Calculated properties

HSE06-D3(BJ) on r2SCAN+rVV10 geometries run on one HCl molecule on free-standing single-layer graphene with one N-substituted nanopore (six C atoms of one ring removed, 6 edge C → N) (remark: r2SCAN+rVV10 missed its lab check on the few such cases measured; partly strain, at r2SCAN+rVV10's lattice constant) finished: energy of the penetration transition state with respect to the free gas = 0.65 eV, energy difference between the permeation transition state and the physisorbed state = 1.14 eV
r2SCAN+rVV10 run on one HF molecule on free-standing monolayer h-BN with a ten-atom hole (two fused rings) whose 8 rim atoms each carry one H, the relaxed defect's two sides differ, and one is called the upper (remark: r2SCAN+rVV10 missed its lab check on the few such cases measured; only a gas that has settled in a well meets a barrier) finished: energy of the penetration transition state with respect to the free gas = -0.299 eV